Computed values

Compound, Symmetry, System, Theory, Result
PbGe2Si2, "R3m, No. 160", -, DFT-r2SCAN, "lowest ω_opt(Γ) (< 0 if imaginary) 33.13 cm⁻¹; directionally averaged lattice thermal conductivity κ_L at 300 K 23.04 W m⁻¹ K⁻¹; basal-plane (⊥ c) lattice thermal conductivity at T = 300 K 28.76 W m⁻¹ K⁻¹; κ_l,avg (300 K, no isotope scattering) 25.54 W m⁻¹ K⁻¹"
Co2C, "Pnnm, No. 58", -, MACE-MPA-0 (machine-learned potential), lowest ω_opt(Γ) (< 0 if imaginary) 89.69 cm⁻¹
CdScS2, "R-3m, No. 166", -, DFT-HSE06, lowest ω_opt(Γ) (< 0 if imaginary) 29.88 cm⁻¹
GaSeF, "R3m, No. 160", at 6 GPa, PET-OMAD-S+D3(BJ) (machine-learned potential), lowest ω_opt(Γ) (< 0 if imaginary) 119.2 cm⁻¹
Y2RuSi2, "P4/mbm, No. 127", -, DFT-PBEsol, lowest ω_opt(Γ) (< 0 if imaginary) -53.07 cm⁻¹
MoSiGe, "P3_212, No. 153", -, PET-OMat-S+D3(BJ) (machine-learned potential), lowest ω_opt(Γ) (< 0 if imaginary) 147.2 cm⁻¹
LuAgSSe, "R-3m, No. 166", -, DFT-PBEsol, lowest ω_opt(Γ) (< 0 if imaginary) 50.35 cm⁻¹; ⟨ε_∞⟩ 9.224; directionally averaged long-wavelength refractive index 3.037
Mg2SCl2, "P-3m1, No. 164", -, rev-vdW-DF2, "lowest ω_opt(Γ) (< 0 if imaginary) 98.14 cm⁻¹; directionally averaged lattice thermal conductivity κ_L at 300 K 5.853 W m⁻¹ K⁻¹; basal-plane (⊥ c) lattice thermal conductivity at T = 300 K 8.091 W m⁻¹ K⁻¹; κ_l,avg (300 K, no isotope scattering) 5.962 W m⁻¹ K⁻¹"
ordered Ba1.5Sr0.5AuO2Br, "Cm, No. 8", in the unit cell of Ba3SrAu2O4I2, DFT-r2SCAN, lowest ω_opt(Γ) (< 0 if imaginary) 38.39 cm⁻¹; ⟨ε_∞⟩ 3.489; directionally averaged long-wavelength refractive index 1.868
ScGe2, "Cmcm, No. 63", "+2% biaxial strain in (001), no Poisson relaxation", PET-OMat-S (machine-learned potential), lowest ω_opt(Γ) (< 0 if imaginary) 75.32 cm⁻¹
ordered Ge0.625Si0.375, "R3m, No. 160", +2.4% axial strain along [11-20] at fixed cross-section, DFT-PBEsol, lowest ω_opt(Γ) (< 0 if imaginary) 56.61 cm⁻¹
Ni2B, "I4/mcm, No. 140", uniaxial [001] strain of +1.2%, DFT-PBEsol, lowest ω_opt(Γ) (< 0 if imaginary) 150.5 cm⁻¹